DFT results

r2SCAN run on stannite Cu2HgGeTe4 (I-42m) finished: formation energy = -0.15 eV/atom
PBEsol run on lithium orthothiophosphate (P-43m) finished: formation energy = -0.96 eV/atom
PBEsol run on silicon (C2/m), uniaxial strain ε = +1% along [100] finished: lowest zone-center optical phonon frequency (negative if imaginary) = 71.79 cm⁻¹, κl,avg (300 K) = 47.88 W/m·K, average lattice thermal conductivity of the isotopically pure crystal at 300 K = 49.34 W/m·K; vs measured: unstrained Si (diamond, Fd-3m): thermal conductivity 1.5 W/(cm K)
r2SCAN run on ScInK2S4 (P-3m1) finished: lowest zone-center optical phonon frequency (negative if imaginary) = 50.51 cm⁻¹, one-third of the trace of the high-frequency dielectric tensor = 5.038, directionally averaged long-wavelength refractive index = 2.245, extraordinary minus ordinary refractive index = -0.328
PBEsol run on GaInSc5N7 (R3m) (remark: doubtful) finished: lattice thermal conductivity parallel to c (300 K) = 5.799 W/m·K
PET-MAD-S 1.6 (machine-learned potential) run on AuSr2As (R3m) finished: atomic volume = 32.9 Å^3/atom
PBEsol run on BiSnInAu2Sb (P-4m2) finished: density of states within about 0.4 eV of the Fermi energy = 0.430 states/eV per atom, maximum zone-centre vibrational frequency of the computational cell = 140.0 cm⁻¹, alloy formation enthalpy from the P-4m2 parent compounds Au2InSn2Sb and Au2InBi2Sb = -2.311 meV per atom
HSE12s run on ordered Ge0.375Si0.625 (R3m), uniaxial strain ε = -0.8% along [0001] finished: computed Eg (direct) = 1.492 eV, E(ε) − E(0) = 0.783 meV per atom, tension-positive uniaxial stress = -1.492 GPa